DFT results

rVV10 run on Mo3VS6Se2 [P-6m2], neutral H_i, 36-atom cell, μi = μi(pure element) finished: ΔEf = -0.11 eV
r²SCAN run on NaAgC2 [P4/mmm] finished: modulus of rigidity (Hill average) = 20.24 GPa, Hill Young's modulus EH = 52.31 GPa, C11 = 44.38 GPa, C12 = 13.93 GPa, C13 = 4.19 GPa, C33 = 373.6 GPa
r²SCAN run on FeIn2O4 [I41/amd], neutral Fe vacancy, 28-atom cell finished: mean outward NN displacement Δr around the defect = 0.168 Å, maximum displacement of a host atom from its unrelaxed position = 0.175 Å
HSE run on In4AlP4Sb [Cm], (11-20) surface, 4.2-Å-thick slab finished: VBM depth below vacuum = 5.82 eV
vdW-DF-cx run on WSTe, neutral V_W (12-fold site) in a sheet, 36-atom supercell finished: electron affinity χ = 4.51 eV
HSE run on fcc PuH2, neutral V_H, 24-atom host supercell, H-rich regime (remark: not the ground state; doubtful: it includes the strain energy of another functional's geometry) finished: ΔEf = 1.06 eV
GGA-PBEsol run on ZnTe [F-43m], Sn_Zn, 1 in every 16 substituted finished: substitution energy = 1.59 eV
MACE-MPA-0 (machine-learned potential) run on Co4CuSe8 [F-43m], (001) surface, 9.8-Å-thick slab finished: surface energy per unit area = 0.43 J/m2